Calculations on an O vacancy near the interface of Si2N2O on Si(001) (2.8 Å into the amorphous Si2N2O from interface 2, at a site bonded to 2 Si) with HSE06 (remark: one site in one model) yield a M<sub>tot</sub> (spin) for charge state +1 of 1 Bohr magnetons, a shortest Si–Si internuclear distance across the vacancy with defect charge q = +1 of 4.34 Å and a maximum Hirshfeld spin moment on a single atom (Si), charge state +1 of 0.56 Bohr magnetons.

Calculations on the gas-phase reaction Si(OMe)3(OtBu) → Si(OMe)2(OtBu) + OMe with ωB97M(2)//PBE0-D3(BJ) (remark: not checked against measurements) yield a bond strength as the dissociation enthalpy at T = 298 K of 521.0 kJ/mol.

Calculations on an ordered monolayer of the thiol C10H5F17S (R-SH → RS* + H*, R = 1H,1H,2H,2H-perfluorodecyl, H* on a surface anion) on pristine m-HfO<sub>2</sub>(001) (surface density 3.79 molecules per nm², 1 in each cell) with BEEF-vdW on rev-vdW-DF2 geometries (remark: this kind of calculation missed its lab check; such changes were mostly too negative) yield a surface-dipole contribution to the work function change on coating (vacuum-level step, no band bending) of 0.46 eV.

Calculations on an O atom (bonded to 2 In, 1 Ga and 1 Zn; 3.03 Å from the defect) at an O vacancy holding two H (charge +2; as one H on metal and a hydroxyl; the missing O was bonded to 1 In, 1 Ga and 2 Zn; nearest metals Zn at 1.7 Å, Ga at 2.0 Å, Zn at 2.1 Å, In at 3.0 Å and Ga at 3.4 Å) in amorphous indium gallium zinc oxide with an atomic ratio of In:Ga:Zn = 3:1:2 with HSE06 on r2SCAN geometries (remark: such values missed their lab check; a learned potential made the glass; includes a lasting rearrangement of the glass) yield an oxygen-17 quadrupolar coupling C_Q of 3.84 MHz.

Calculations on the aqueous oxidation of the Ge-Si bond of GeH2(SiH3)-SiH3 (a cluster model of SiGe) by H2O2 with H3O⁺ (3 further explicit waters, etchant at 1 mol/L, its parts already together, one-step oxidation) with ωB97M-V/C-PCM//B3LYP-D4 (remark: this method missed its lab check; probably too high, as this functional overestimates saddles with a long O-O bond; ωB97M-V's barriers for Ge and SiGe are far above those from measured etch rates) yield a Gibbs free energy barrier at 25 °C (largest rise from the reactants or any preceding minimum) of 139.0 kJ/mol and a log10 of the reaction rate per bond in 1/s from the Eyring equation at 25 °C with the preassociated etchant complex at 1 M of -11.6.

Calculations on adsorbed atomic O on the (111) surface of Pt in Fm-3m (unreconstructed, with the B step (close-packed, with a triangular microfacet), on the vicinal (332) surface with terraces 12.8 Å wide, one O per 8.3 Å of step, with O at the step, bonded to 2 Pt of the step's edge and 1 Pt of the step's foot) with PBEsol yield a vertical position with respect to the bulk-terminated step edge (positive upward) of -0.06 Å, a lateral distance from the unrelaxed step edge (positive towards the lower terrace) of 1.03 Å and a shortest O-Pt interatomic distance of 2.00 Å.

Calculations on a H interstitial in β-silicon nitride (charge state -1, free-carrier scattering neglected, defect concentration 1 × 10²⁰ cm⁻³) with r2SCAN + T-matrix and Boltzmann transport (remark: this method missed its lab check on dopants that give free carriers; the defect's scattering is probably a little low; this method makes the pure crystal's conductivity far too high) yield a lattice thermal conductivity perpendicular to the c axis at room temperature of 106 W/m·K and a κ<sub>L</sub> ∥ c at room temperature of 214 W/m·K.

Calculations on BHCl adsorbed on the Ni(111) surface with optB88-vdW//rev-vdW-DF2 (remark: the same calculation in rev-vdW-DF2 missed its lab check) yield an energy of formation from BH<sub>3</sub>(g), HCl(g) and H<sub>2</sub>(g) of -2.47 eV.

Calculations on the Si-terminated TaSi<sub>2</sub>(10-12) slab with one As atom substituted for Si in its uppermost atomic plane with BEEF-vdW on rescaled rev-vdW-DF2 geometries (remark: the same calculation in rev-vdW-DF2 missed its lab check on pure metals) yield an E<sub>subst</sub> for As replacing Si, with μ(As) = E(AsH<sub>3</sub>, gas) − (3/2)E(H<sub>2</sub>, gas) and μ(Si) = E(solid Si) per atom of -1.43 eV and a seg. energy (ref. like site at depth 4.2 Å, negative favors this site) of -1.31 eV.

Calculations on MoOCl<sub>4</sub> adsorbed on Si-terminated t-MoSi<sub>2</sub>(112) with rev-vdW-DF2 (remark: the surface itself rearranges) yield a minimum adsorbate–surface Mo–Si distance of 2.65 Å, a d<sub>min</sub>(Mo_ads-Mo_surf) of 3.44 Å, a minimum adsorbate–surface Cl–Si distance of 2.17 Å, a maximum Mo-Cl bond length within the adsorbate of 2.77 Å and an intra-adsorbate Mo–O bond length of 1.68 Å.

Calculations on ZrO<sub>2</sub>:Zn (3.12 cat%) in the monoclinic P21/c phase with compensating V_O on 1.56% of sites (polar-phase (001) in-plane lattice, ε<sub>∥</sub> = 0%, this phase in its lowest-energy epitaxial orientation, single quasirandom Zr<sub>31</sub>ZnO<sub>63</sub> supercell) with r2SCAN (remark: not checked against measurements) yield a mean static dielectric constant at fixed strain of 20.1, a static permittivity normal to the film at fixed strain, with its long axis along the film's normal and its twofold axis in the film's plane of 17.0, an ε<sub>∞</sub> (mean) of 4.83, a smallest principal component of the clamped static dielectric tensor of 16.6, an intermediate principal value of the clamped static dielectric tensor of 21.7 and an ε<sub>max</sub>^S (static, largest principal value) of 21.9.

With PBEsol on HSE06 geometries, we obtain for the Sn-O pair (Sn<sub>Ga</sub>–O<sub>i</sub>) in IGZO in P2/m (Ga and Zn ordered in rows, charge 0, spin 1/2, about C1 symmetry, nucleus: Zn with 5 O at 1.94 to 2.14 Å, 2.14 Å from the atom with the most spin, mean of 2 alike) (remark: this charge is never the stable one) a N↑ − N↓ in the atom's Voronoi cell of 0.005 electrons.